Relaxed structures from a DFT study of these cases:
- Au on Si's site with added H near the interface of HfO2/SiO2 on Si0.75Ge0.25(001) strained to Si
- Au on Si's site near the interface of HfO2/SiO2 on Si0.75Ge0.25(001) strained to Si

They can include metastable forms and reference structures, such as a clean host or a free molecule. Learned potentials proposed many of the starting structures, and made any amorphous part.

A periodic cell (AuGe22H5Hf33O130Si99, charge -2), relaxed in r2SCAN:
290
Lattice="10.8885 0 0 0 10.8885 0 1.0626 -0.3853 38.1647" pbc="T T T"
O 2.852 2.78 0.036
O 8.325 8.143 0.087
Si 4.056 3.88 0.214
Si 9.485 9.285 0.196
Si 1.61 1.763 0.327
Si 2.012 7.076 0.296
Si 4.085 9.4 0.276
Si 7.218 6.996 0.401
Si 7.517 1.815 0.485
Si 9.158 3.584 0.479
Ge 2.845 0.071 1.536
Si 0.257 8.157 1.492
Si 8.528 0.063 1.632
Si 5.689 2.792 1.587
Si 3.082 5.521 1.634
Ge 5.605 8.198 1.63
Ge 8.32 5.405 1.726
Ge 0.085 2.772 1.761
Si 4.318 1.398 2.926
Ge 1.577 4.225 3
Si 9.826 6.807 2.957
Si 1.535 9.538 2.965
Ge 7.039 9.627 2.974
Si 6.926 4.1 3.118
Si 4.349 6.82 3.108
Si 9.784 1.305 3.17
Si 5.636 0.071 4.367
Si 8.354 2.725 4.415
Ge 2.962 2.753 4.354
Si 0.219 5.528 4.433
Si 2.927 8.219 4.367
Ge 8.425 8.173 4.352
Si 0.278 -0.03 4.469
Si 5.665 5.479 4.504
Si 1.621 1.384 5.793
Si 6.998 1.385 5.765
Si 4.277 4.124 5.796
Si 9.74 4.111 5.762
Si 7.054 6.834 5.81
Si 1.583 6.874 5.759
Si 9.761 9.537 5.782
Si 4.302 9.584 5.753
Si 0.227 2.748 7.121
Si 5.674 8.219 7.124
Ge 8.383 0.018 7.155
Si 2.996 0.072 7.177
Ge 5.631 2.734 7.159
Ge 2.92 5.505 7.173
Si 8.418 5.479 7.168
Ge 0.202 8.168 7.184
Si 9.796 1.393 8.52
Si 1.529 4.115 8.529
Si 4.342 6.875 8.525
Si 7.014 9.53 8.549
Si 4.316 1.395 8.618
Ge 7.024 4.129 8.559
Si 9.73 6.809 8.6
Ge 1.6 9.59 8.554
Si 5.75 0.039 9.94
Si 11.088 0.031 9.939
Ge 8.397 2.683 9.943
Si 2.954 2.86 9.896
Si 5.641 5.521 9.913
Si 8.374 8.197 9.948
Si 11.096 5.457 9.953
Ge 2.991 8.206 9.978
Si 1.621 1.416 11.177
Si 9.704 4.12 11.294
Si 4.315 4.21 11.303
Si 1.55 6.837 11.33
Si 7.004 6.832 11.295
Si 4.396 9.608 11.319
Si 7.055 1.347 11.379
Si 9.727 9.546 11.362
H 4.593 1.971 11.722
Ge 3.002 0.125 12.622
Ge 11.066 2.66 12.555
Au 5.589 2.725 12.739
Si 2.966 5.548 12.665
Ge 8.323 5.459 12.723
Si 11.095 8.184 12.712
Si 8.349 -0.029 12.768
Ge 5.683 8.184 12.753
Ge 1.616 4.043 13.883
Si 1.642 9.585 13.904
Si 9.749 1.316 14.063
Si 6.956 4.071 14.142
Si 9.753 6.83 14.079
Si 4.339 1.301 14.239
Si 4.237 6.869 14.177
Ge 7.03 9.529 14.346
Si 10.952 5.188 15.219
Si 0.518 0.177 15.316
Si 2.631 2.435 15.269
Si 8.704 3.005 15.303
Si 5.882 5.737 15.432
Si 3.246 8.704 15.366
Si 5.032 10.331 15.483
Si 8.251 7.836 15.611
O 1.457 1.421 15.829
O 9.859 4.083 15.83
O 7.04 6.793 15.931
H 0.812 5.807 16.339
O 3.037 3.307 16.598
O 8.174 2.222 16.662
O 11.165 10.218 16.724
O 2.443 8.584 16.849
O 5.137 5.384 16.865
H 5.323 10.622 16.922
O 8.898 8.084 17.129
Si 1.26 9.335 17.675
Si 2.588 3.382 18.13
O 6.461 3.527 18.136
Si 7.859 2.71 18.154
O 10.017 5.907 18.179
O 1.062 3.967 18.281
Si 5.304 4.648 18.268
Si 9.773 7.499 18.355
O 11.202 8.252 18.435
O 9.214 3.461 18.697
O 2.69 1.911 18.783
O 3.818 4.228 18.811
Si 10.491 4.486 18.804
O 1.962 10.25 18.832
O 7.486 1.465 19.105
O 5.926 5.587 19.454
Si 2.058 0.739 19.665
O 8.983 7.722 19.804
O 11.44 1.253 20.042
O 6.663 10.055 20.139
Si 7.53 0.531 20.397
O 10.71 4.742 20.389
O 9.116 0.222 20.636
O 2.904 0.549 21.036
Si 6.362 5.173 20.952
Si 10.387 1.011 21.209
O 7.806 4.524 21.257
Si 9.178 7.969 21.389
Hf 5.987 8.772 21.442
O 5.265 4.137 21.593
O 6.353 6.636 21.683
O 7.055 1.206 21.785
O 3.231 5.74 21.829
O 10.334 8.938 21.781
Hf 9.699 4.446 21.971
O 10.024 2.396 22.06
O 4.136 8.213 22.062
O 7.829 8.541 22.216
O 2.825 3.127 22.323
Si 3.87 4.344 22.344
O 9.311 6.562 22.256
O 1.534 7.682 22.313
O 11.055 0.268 22.494
Si 2.996 7.167 22.532
O 5.401 10.241 22.72
Hf 3.123 1.015 22.932
O 11.27 4.795 23.307
Hf 0.68 9.222 23.287
Hf 7.559 6.607 23.485
O 2.576 9.937 23.451
Hf 6.569 0.83 23.667
O 4.89 1.932 23.718
O 1.576 1.799 23.901
O 3.826 4.571 24.008
O 6.446 4.979 23.983
Hf 10.421 1.527 24.104
O 8.837 4.847 24.122
O 8.394 1.965 24.157
O 3.325 7.18 24.209
O 5.862 7.585 24.214
Hf 1.827 3.811 24.327
Hf 4.431 9.171 24.271
O 11.444 7.817 24.822
Hf 10.41 6.02 24.879
O 8.707 7.438 24.941
O 10.619 10.589 24.89
O 6.204 10.128 25.04
Hf 5.02 5.9 25.143
O 3.703 0.319 25.213
Hf 7.484 3.585 25.166
O 10.979 3.055 25.415
O 1.359 5.466 25.621
O 6.561 1.654 25.689
Hf 4.516 2.181 25.847
O 2.694 3.001 26.063
O 5.57 3.993 26.104
Hf 2.138 7.302 26.164
O 3.699 8.752 26.181
O 6.681 6.258 26.483
O 3.739 6.005 26.667
O 8.585 9.759 26.674
O 9.775 5.985 26.76
Hf 6.792 -0.253 26.899
Hf 8.28 7.576 26.93
Hf 10.504 10.403 26.94
O 1.441 0.76 27.008
O 1.266 9.107 27.023
Hf 3.012 10.46 27.049
O 7.981 3.743 27.059
O 9.911 1.436 27.19
Hf 0.926 2.7 27.307
O 4.685 0.889 27.503
O 6.483 8.802 27.707
Hf 6.494 4.903 28.045
O 1.927 6.891 28.226
O 9.959 7.939 28.168
O 7.254 1.122 28.339
O 10.375 3.901 28.351
Hf 8.862 2.482 28.525
O 2.22 3.784 28.475
O 4.88 3.684 28.64
Hf 3.369 5.459 28.651
O 8.01 6.158 28.703
Hf 9.943 5.844 28.894
O 5.21 6.387 29.002
O 2.756 9.707 29.02
O 10.604 10.322 29.029
Hf 0.82 8.5 29.128
Hf 5.58 1.871 29.341
O 0.911 1.856 29.502
Hf 5.753 8.322 29.535
O 7.285 3.457 29.551
O 5.398 10.478 29.81
O 3.712 1.496 30.04
Hf 2.345 2.96 30.35
O 11.051 6.926 30.262
O 9.265 1.869 30.422
O 2.884 5.106 30.537
O 7.37 8.198 30.514
Hf 10.887 0.479 30.735
Hf 3.593 10.353 30.669
O 9.526 4.653 30.882
O 4.391 8.462 31.037
O 0.905 9.348 31.038
O 5.836 2.494 31.381
Hf 7.914 3.232 31.541
O 1.935 0.842 31.749
O 1.04 3.671 31.804
Si 10.561 4.488 32.102
Si 7.698 8.393 32.083
O 3.489 3.368 32.218
O 7.06 4.921 32.211
O 9.159 7.83 32.346
Hf 11.153 7.856 32.294
O 9.867 0.085 32.426
O 2.379 7.198 32.407
O 7.451 9.94 32.457
Hf 2.497 5.169 32.614
Si 4.822 2.588 32.66
O 7.788 1.692 32.768
O 11.221 5.798 32.767
O 3.198 9.824 32.847
O 6.487 7.58 32.898
O 4.252 1.101 33.019
Si 8.393 0.236 33.071
Si 2.737 0.463 33.138
O 4.714 5.931 33.085
Hf 4.04 7.937 33.108
O 9.736 3.574 33.198
Si 6.363 5.926 33.234
O 5.436 3.307 33.987
O 11.183 8.718 34.074
O 1.914 0.771 34.454
O 2.432 5.185 34.571
O 7.178 5.829 34.642
O 8.245 0.054 34.69
Si 9.966 3.425 34.866
O 3.403 7.597 34.958
O 11.497 2.875 35.182
O 3.477 2.538 35.446
O 8.77 2.496 35.389
O 9.627 4.908 35.395
O 9.248 7.463 35.368
Si 5.105 2.794 35.523
Si 10.745 8.135 35.512
O 6.181 1.556 35.65
Si 1.947 1.956 35.577
Si 8.479 6.055 35.608
Si 2.428 6.436 35.598
Si 7.793 1.228 35.71
O 11.805 6.962 35.85
O 10.816 9.211 36.75
O 5.442 3.799 36.756
O 1.858 1.271 37.034
O 2.839 5.871 37.061
O 7.869 5.984 37.103
O 8.131 0.765 37.203
H 5.797 9.583 37.227
H 10.709 3.62 37.315
O 4.038 7.914 37.947

A periodic cell (AuGe22H5Hf33O130Si99, charge -2), relaxed in r2SCAN:
290
Lattice="10.8885 0 0 0 10.8885 0 1.0626 -0.3853 38.1647" pbc="T T T"
O 2.835 2.774 0.033
O 8.307 8.14 0.085
Si 4.039 3.873 0.212
Si 9.469 9.28 0.194
Si 1.592 1.757 0.323
Si 1.995 7.069 0.294
Si 4.066 9.395 0.272
Si 7.201 6.992 0.398
Si 7.499 1.81 0.482
Si 9.139 3.579 0.476
Ge 2.825 0.065 1.532
Si 0.238 8.149 1.488
Si 8.509 0.058 1.628
Si 5.669 2.783 1.582
Si 3.064 5.514 1.631
Ge 5.586 8.193 1.625
Ge 8.301 5.4 1.723
Ge 0.066 2.765 1.757
Si 4.296 1.392 2.92
Ge 1.556 4.219 2.995
Si 9.806 6.802 2.954
Si 1.513 9.531 2.96
Ge 7.019 9.622 2.969
Si 6.903 4.094 3.112
Si 4.331 6.813 3.102
Si 9.763 1.3 3.165
Ge 2.938 2.744 4.349
Ge 8.405 8.169 4.348
Si 5.614 0.066 4.359
Si 8.329 2.719 4.407
Si 0.198 5.52 4.427
Si 2.905 8.209 4.359
Si 0.253 -0.039 4.463
Si 5.645 5.473 4.499
Si 9.713 4.105 5.75
Si 4.28 9.574 5.738
Si 1.592 1.375 5.786
Si 6.976 1.378 5.757
Si 4.254 4.117 5.786
Si 7.036 6.827 5.804
Si 1.56 6.868 5.754
Si 9.739 9.531 5.782
Ge 5.609 2.73 7.148
Si 11.072 2.733 7.11
Si 5.66 8.224 7.11
Ge 8.358 0.015 7.153
Si 2.965 0.051 7.158
Ge 2.898 5.497 7.165
Si 8.404 5.476 7.163
Ge 11.067 8.159 7.184
Si 9.749 1.395 8.53
Si 1.479 4.112 8.502
Ge 7.012 4.119 8.545
Si 4.315 6.891 8.501
Si 6.991 9.532 8.549
Si 4.294 1.367 8.584
Si 9.709 6.805 8.607
Ge 1.571 9.584 8.556
Si 2.873 2.791 9.821
Si 5.712 0.031 9.934
Si 11.043 0.016 9.935
Si 5.646 5.555 9.863
Ge 8.341 2.671 9.971
Si 11.07 5.446 9.965
Ge 2.964 8.196 9.98
Si 8.355 8.198 9.955
Si 4.164 4.273 11.113
Si 1.57 1.398 11.171
Si 9.674 4.111 11.306
Si 1.538 6.821 11.349
Si 6.99 6.834 11.309
Si 4.375 9.595 11.31
Si 6.989 1.32 11.405
Si 9.719 9.527 11.387
H 5.056 3.315 11.838
Ge 2.988 0.131 12.58
Ge 11.049 2.662 12.563
Si 2.971 5.533 12.677
Ge 8.337 5.486 12.739
Si 11.099 8.177 12.745
Si 8.343 -0.02 12.768
Ge 5.68 8.2 12.762
Au 6.027 2.43 13.273
Ge 1.625 4.031 13.88
Si 1.654 9.601 13.896
Si 9.74 1.328 14.08
Si 9.752 6.828 14.123
Si 4.283 1.228 14.242
Si 4.258 6.85 14.176
Si 7.119 4.194 14.326
Ge 7.039 9.554 14.352
Si 0.518 0.181 15.317
Si 2.622 2.422 15.281
Si 11.023 5.212 15.255
Si 8.83 3.053 15.395
Si 3.236 8.671 15.354
Si 5.918 5.811 15.499
Si 5.008 10.287 15.488
Si 8.255 7.886 15.644
O 1.423 1.443 15.848
O 10.05 4.048 15.952
O 6.969 6.958 16.031
H 0.925 5.88 16.319
O 3.045 3.304 16.599
O 8.279 2.225 16.719
O 11.178 10.208 16.722
O 2.435 8.554 16.838
O 5.129 5.423 16.896
H 5.278 10.603 16.925
O 8.937 8.124 17.148
Si 1.276 9.331 17.673
Si 2.61 3.382 18.136
O 6.502 3.558 18.102
Si 7.894 2.734 18.186
O 10.048 5.926 18.172
O 1.095 3.984 18.312
Si 5.327 4.655 18.276
Si 9.798 7.516 18.37
O 11.224 8.269 18.469
O 2.708 1.909 18.784
O 9.233 3.492 18.761
O 3.85 4.21 18.819
Si 10.52 4.511 18.816
O 1.998 10.25 18.815
O 7.478 1.506 19.142
O 5.945 5.583 19.47
Si 2.077 0.734 19.66
O 8.996 7.718 19.816
O 0.568 1.24 20.035
O 6.672 10.067 20.147
Si 7.539 0.543 20.41
O 10.737 4.792 20.401
O 9.127 0.231 20.633
O 2.917 0.545 21.037
Si 6.371 5.175 20.969
Si 10.402 1.015 21.205
O 7.816 4.534 21.283
Si 9.186 7.972 21.399
Hf 5.994 8.778 21.445
O 5.273 4.137 21.606
O 6.355 6.641 21.695
O 7.071 1.205 21.805
O 3.239 5.742 21.832
O 10.338 8.947 21.79
Hf 9.718 4.455 21.968
O 10.043 2.403 22.053
O 4.144 8.217 22.068
O 7.834 8.544 22.221
O 2.83 3.129 22.326
Si 3.875 4.346 22.348
O 9.324 6.57 22.273
O 1.541 7.688 22.315
O 11.069 0.275 22.492
Si 3.002 7.17 22.535
O 5.407 10.243 22.727
Hf 3.13 1.017 22.931
O 11.277 4.798 23.314
Hf 0.689 9.226 23.29
Hf 7.565 6.606 23.49
O 2.584 9.941 23.456
Hf 6.574 0.83 23.679
O 4.894 1.932 23.725
O 1.585 1.802 23.906
O 3.83 4.572 24.012
O 6.452 4.979 23.99
Hf 10.429 1.531 24.1
O 8.845 4.849 24.129
O 8.403 1.968 24.163
O 3.33 7.182 24.212
O 5.867 7.585 24.224
Hf 1.834 3.813 24.333
Hf 4.438 9.171 24.275
O 11.45 7.82 24.825
Hf 10.414 6.024 24.883
O 8.71 7.44 24.948
O 10.622 10.594 24.889
O 6.209 10.127 25.049
Hf 5.024 5.901 25.148
O 3.709 0.32 25.222
Hf 7.493 3.587 25.169
O 10.985 3.054 25.418
O 1.362 5.468 25.627
O 6.567 1.655 25.696
Hf 4.522 2.181 25.854
O 2.701 3.002 26.068
O 5.575 3.993 26.108
Hf 2.142 7.303 26.167
O 3.703 8.753 26.186
O 6.684 6.258 26.489
O 3.743 6.005 26.671
O 8.589 9.76 26.68
O 9.778 5.986 26.764
Hf 6.797 -0.253 26.906
Hf 8.282 7.575 26.936
Hf 10.508 10.406 26.941
O 1.444 0.76 27.009
O 1.268 9.108 27.026
O 7.985 3.743 27.064
Hf 3.015 10.461 27.053
O 9.913 1.437 27.194
Hf 0.927 2.7 27.309
O 4.687 0.889 27.509
O 6.483 8.803 27.712
Hf 6.496 4.901 28.049
O 1.931 6.892 28.23
O 9.96 7.937 28.173
O 7.256 1.122 28.346
O 10.377 3.901 28.355
Hf 8.864 2.483 28.529
O 2.221 3.783 28.478
O 4.881 3.681 28.639
Hf 3.37 5.458 28.653
O 8.012 6.157 28.706
Hf 9.944 5.843 28.898
O 5.21 6.385 29.006
O 2.757 9.707 29.024
O 10.605 10.322 29.029
Hf 0.82 8.499 29.13
Hf 5.58 1.871 29.345
O 0.91 1.855 29.502
Hf 5.75 8.32 29.538
O 7.284 3.455 29.555
O 5.398 10.477 29.814
O 3.711 1.496 30.042
O 11.053 6.924 30.265
O 9.265 1.87 30.426
Hf 2.342 2.958 30.351
O 2.883 5.104 30.538
O 7.367 8.193 30.515
Hf 10.884 0.477 30.736
Hf 3.594 10.353 30.672
O 9.521 4.653 30.882
O 4.388 8.46 31.04
O 0.9 9.347 31.041
O 5.832 2.494 31.384
Hf 7.911 3.231 31.544
O 1.931 0.84 31.749
O 1.035 3.67 31.804
Si 10.556 4.487 32.103
Si 7.694 8.389 32.084
O 3.483 3.365 32.22
O 7.054 4.92 32.21
O 9.153 7.826 32.347
Hf 11.147 7.854 32.294
O 9.862 0.081 32.426
O 2.373 7.197 32.408
O 7.446 9.937 32.455
Hf 2.491 5.168 32.614
Si 4.816 2.587 32.66
O 7.783 1.688 32.767
O 11.215 5.796 32.77
O 3.193 9.822 32.85
O 6.481 7.578 32.898
O 4.246 1.099 33.02
Si 8.388 0.232 33.069
Si 2.731 0.461 33.139
O 4.706 5.929 33.084
Hf 4.034 7.936 33.11
O 9.729 3.573 33.197
Si 6.356 5.923 33.233
O 5.427 3.307 33.988
O 11.174 8.717 34.074
O 1.904 0.768 34.451
O 2.424 5.181 34.57
O 7.168 5.824 34.641
O 8.237 0.051 34.689
Si 9.956 3.422 34.864
O 3.395 7.592 34.959
O 11.486 2.873 35.18
O 3.466 2.534 35.445
O 8.759 2.493 35.386
O 9.617 4.905 35.394
O 9.238 7.459 35.367
Si 5.094 2.79 35.522
Si 10.735 8.132 35.51
O 6.17 1.552 35.647
Si 1.936 1.953 35.575
Si 8.469 6.052 35.606
Si 2.418 6.432 35.597
Si 7.782 1.225 35.706
O 11.795 6.959 35.848
O 10.803 9.207 36.749
O 5.428 3.794 36.756
O 1.843 1.266 37.031
O 2.824 5.863 37.059
O 7.856 5.979 37.1
O 8.118 0.761 37.199
H 5.777 9.578 37.222
H 10.691 3.617 37.312
O 4.019 7.907 37.945

A periodic cell (AuGe22H5Hf33O130Si99, charge -1, net moment 1 μB), relaxed in r2SCAN:
290
Lattice="10.8885 0 0 0 10.8885 0 1.0626 -0.3853 38.1647" pbc="T T T"
O 2.819 2.783 0.051
O 8.288 8.151 0.099
Si 4.025 3.879 0.213
Si 9.454 9.285 0.192
Si 1.576 1.763 0.323
Si 1.978 7.073 0.292
Si 4.046 9.403 0.272
Si 7.185 6.996 0.395
Si 7.482 1.815 0.483
Si 9.122 3.585 0.479
Ge 2.806 0.072 1.534
Si 0.22 8.154 1.489
Si 8.493 0.064 1.628
Si 5.652 2.792 1.588
Si 3.048 5.52 1.632
Ge 5.567 8.196 1.62
Ge 8.283 5.407 1.725
Ge 10.936 2.77 1.757
Si 4.271 1.401 2.923
Ge 1.535 4.228 2.992
Si 9.785 6.81 2.954
Si 1.492 9.538 2.96
Ge 6.997 9.629 2.964
Si 6.885 4.106 3.116
Si 4.312 6.822 3.101
Si 9.742 1.308 3.166
Ge 8.381 8.177 4.345
Si 5.592 0.073 4.354
Si 8.311 2.729 4.408
Ge 2.908 2.751 4.352
Si 0.177 5.527 4.425
Si 2.884 8.217 4.356
Si 0.231 -0.032 4.464
Si 5.624 5.484 4.502
Si 1.539 6.874 5.749
Si 4.256 9.586 5.733
Si 1.558 1.382 5.795
Si 6.954 1.385 5.751
Si 4.233 4.121 5.781
Si 9.693 4.115 5.752
Si 7.016 6.841 5.809
Si 9.715 9.538 5.78
Ge 8.332 0.024 7.149
Ge 5.589 2.735 7.143
Si 11.037 2.742 7.126
Si 5.635 8.242 7.111
Si 2.938 0.056 7.156
Ge 2.876 5.499 7.153
Si 8.386 5.487 7.164
Ge 11.044 8.165 7.177
Si 9.701 1.399 8.546
Si 1.465 4.119 8.5
Ge 6.985 4.132 8.539
Si 4.286 6.9 8.482
Si 4.27 1.376 8.576
Si 9.693 6.815 8.605
Si 6.975 9.543 8.553
Ge 1.541 9.592 8.551
Si 2.86 2.796 9.82
Si 5.627 5.58 9.845
Si 5.664 0.025 9.938
Si 11.014 0.026 9.932
Ge 8.291 2.693 10
Si 11.054 5.447 9.956
Ge 2.93 8.186 9.963
Si 8.337 8.207 9.955
Si 4.168 4.279 11.094
Si 1.548 1.402 11.159
Si 9.669 4.114 11.308
Si 1.523 6.812 11.343
Si 6.975 6.841 11.304
Si 4.346 9.562 11.3
Si 6.962 1.28 11.43
Si 9.694 9.541 11.383
H 5.117 3.349 11.793
Ge 2.937 0.088 12.545
Ge 11.045 2.665 12.565
Si 2.976 5.529 12.678
Ge 8.348 5.507 12.724
Si 11.078 8.172 12.736
Si 8.335 -0.018 12.824
Ge 5.672 8.199 12.765
Au 6.015 2.465 13.302
Ge 1.626 4.035 13.875
Si 1.642 9.567 13.897
Si 9.762 1.333 14.099
Si 9.757 6.824 14.132
Si 4.283 1.165 14.159
Si 4.263 6.843 14.178
Si 7.17 4.214 14.328
Ge 7.036 9.532 14.372
Si 2.664 2.431 15.248
Si 0.54 0.163 15.316
Si 11.041 5.215 15.267
Si 8.857 3.053 15.415
Si 3.235 8.657 15.361
Si 5.919 5.801 15.504
Si 5.003 10.277 15.482
Si 8.262 7.871 15.662
O 1.507 1.398 15.794
O 10.076 4.047 15.96
O 6.976 6.939 16.031
H 0.948 5.894 16.318
O 3.076 3.281 16.582
O 8.288 2.223 16.72
O 11.197 10.217 16.729
O 2.435 8.548 16.836
O 5.135 5.404 16.891
H 5.244 10.664 16.904
O 8.946 8.111 17.153
Si 1.285 9.329 17.686
Si 2.625 3.365 18.124
O 6.521 3.557 18.095
Si 7.909 2.728 18.196
O 10.067 5.918 18.169
O 1.112 3.977 18.286
Si 5.34 4.645 18.281
Si 9.807 7.504 18.382
O 11.23 8.265 18.467
O 2.711 1.89 18.761
O 9.255 3.483 18.752
O 3.862 4.192 18.807
Si 10.542 4.502 18.819
O 2.014 10.241 18.822
O 7.487 1.499 19.141
O 5.952 5.579 19.467
Si 2.088 0.729 19.665
O 9.004 7.711 19.818
O 0.577 1.234 20.033
O 6.68 10.064 20.149
Si 7.547 0.539 20.416
O 10.762 4.779 20.399
O 9.136 0.232 20.633
O 2.933 0.548 21.035
Si 6.387 5.176 20.97
Si 10.412 1.013 21.207
O 7.833 4.531 21.266
Si 9.198 7.973 21.403
Hf 6.005 8.781 21.457
O 5.288 4.139 21.603
O 6.376 6.644 21.69
O 7.076 1.205 21.807
O 3.253 5.742 21.827
O 10.355 8.946 21.778
Hf 9.732 4.455 21.971
O 10.053 2.403 22.051
O 4.155 8.215 22.063
O 7.85 8.549 22.226
O 2.847 3.127 22.323
Si 3.889 4.346 22.347
O 9.334 6.569 22.27
O 1.553 7.686 22.313
O 11.079 0.273 22.493
Si 3.015 7.168 22.533
O 5.407 10.251 22.732
Hf 3.142 1.016 22.934
O 11.291 4.798 23.312
Hf 0.7 9.223 23.289
Hf 7.579 6.609 23.494
O 2.595 9.94 23.455
Hf 6.58 0.832 23.685
O 4.9 1.934 23.735
O 1.598 1.801 23.904
O 3.841 4.576 24.009
O 6.467 4.982 23.987
Hf 10.44 1.529 24.103
O 8.859 4.847 24.123
O 8.413 1.965 24.163
O 3.343 7.183 24.21
O 5.879 7.589 24.219
Hf 1.846 3.814 24.333
Hf 4.446 9.17 24.279
O 11.462 7.816 24.823
Hf 10.426 6.021 24.887
O 10.632 10.592 24.888
O 8.724 7.438 24.951
O 6.22 10.129 25.049
Hf 5.036 5.901 25.146
O 3.718 0.32 25.224
Hf 7.507 3.587 25.17
O 10.997 3.053 25.417
O 1.374 5.465 25.628
O 6.58 1.653 25.7
Hf 4.538 2.181 25.869
O 2.716 2.997 26.063
O 5.587 3.991 26.099
Hf 2.154 7.301 26.167
O 3.712 8.755 26.187
O 6.694 6.256 26.488
O 3.755 6.004 26.669
O 8.601 9.754 26.68
O 9.787 5.981 26.765
Hf 6.818 -0.257 26.909
Hf 8.293 7.569 26.939
Hf 10.52 10.406 26.941
O 1.452 0.759 27.006
O 1.278 9.105 27.026
O 7.994 3.741 27.066
Hf 3.02 10.458 27.057
O 9.92 1.436 27.193
Hf 0.935 2.698 27.311
O 4.688 0.881 27.511
O 6.485 8.807 27.712
Hf 6.505 4.898 28.049
O 1.942 6.89 28.229
O 9.969 7.93 28.177
O 7.261 1.118 28.348
O 10.386 3.897 28.356
Hf 8.873 2.48 28.533
O 2.232 3.777 28.476
O 4.895 3.662 28.622
Hf 3.375 5.455 28.652
O 8.019 6.154 28.706
Hf 9.951 5.838 28.903
O 5.218 6.377 29.006
O 2.767 9.706 29.024
O 10.613 10.319 29.027
Hf 0.828 8.496 29.132
Hf 5.589 1.866 29.357
O 0.915 1.851 29.501
Hf 5.753 8.317 29.54
O 7.291 3.451 29.558
O 5.403 10.476 29.819
O 3.718 1.495 30.048
O 11.063 6.92 30.267
O 9.271 1.867 30.429
Hf 2.345 2.955 30.354
O 2.892 5.099 30.537
O 7.371 8.192 30.514
Hf 10.889 0.474 30.738
Hf 3.598 10.352 30.676
O 9.526 4.654 30.883
O 4.391 8.458 31.041
O 0.907 9.346 31.041
O 5.837 2.493 31.389
Hf 7.917 3.23 31.547
O 1.935 0.841 31.751
O 1.039 3.671 31.804
Si 10.56 4.489 32.104
Si 7.697 8.387 32.085
O 3.485 3.363 32.223
O 7.056 4.917 32.212
O 9.157 7.823 32.347
Hf 11.15 7.853 32.295
O 9.866 0.078 32.428
O 2.377 7.197 32.41
O 7.45 9.934 32.459
Hf 2.497 5.168 32.613
Si 4.818 2.586 32.664
O 7.788 1.687 32.772
O 11.218 5.797 32.773
O 6.483 7.575 32.897
O 3.196 9.822 32.852
O 4.248 1.099 33.028
Si 8.392 0.23 33.072
Si 2.733 0.461 33.142
O 4.706 5.928 33.085
Hf 4.037 7.936 33.112
O 9.73 3.574 33.198
Si 6.356 5.922 33.232
O 5.426 3.309 33.992
O 11.175 8.716 34.077
O 1.904 0.768 34.453
O 2.422 5.18 34.572
O 7.166 5.823 34.643
O 8.239 0.051 34.693
Si 9.953 3.423 34.864
O 3.396 7.591 34.963
O 11.483 2.874 35.187
O 8.758 2.495 35.392
O 9.616 4.905 35.398
O 9.236 7.46 35.373
O 3.463 2.534 35.455
Si 5.09 2.79 35.523
Si 10.733 8.132 35.51
Si 1.932 1.954 35.574
Si 8.467 6.051 35.604
Si 2.416 6.432 35.595
Si 7.779 1.227 35.704
O 6.167 1.554 35.652
O 11.795 6.963 35.858
O 5.421 3.793 36.763
O 10.794 9.207 36.753
O 1.833 1.269 37.034
O 2.82 5.863 37.062
O 7.85 5.98 37.1
O 8.107 0.765 37.203
H 5.758 9.59 37.226
H 10.676 3.626 37.319
O 3.995 7.919 37.953
